DFT results

| Crystal | Case | Method | Remark | Result |
|---|---|---|---|---|
| OH-terminated SiO<sub>2</sub>(101) (α-cristobalite, single silanols, 4.9 OH nm⁻²) | etch step (*O)3SiF + CF2(g) → (*O)2SiF-CF2-*O (CF2 inserting into the Si-O back bond), 1.63 nm² slab model | RPBE//r2SCAN+rVV10 | r2SCAN+rVV10 missed its lab check on barriers | ΔE‡ relative to the adsorbed reactants 0.99 eV; TS energy relative to isolated reactants 0.87 eV; reverse barrier height 0.87 eV |
| Si(100)(2×1)-H, one H atop each dimer atom | etch step F2(g) → F (on a further Si and a further Si) + F (on the site's own Si), with the surface's Si-Si parted (the first reaction of F2 near the Si-Si dimer bond of (*Ge)(*Si)(*SiH)SiH; Ge in place of one of the site's Si neighbours), A = 1.18 nm² per surface cell | r2SCAN+rVV10 | this method missed its lab check on barriers; another bond may react more easily; no saddle was found | reaction barrier with respect to the path's starting point 0.00 eV |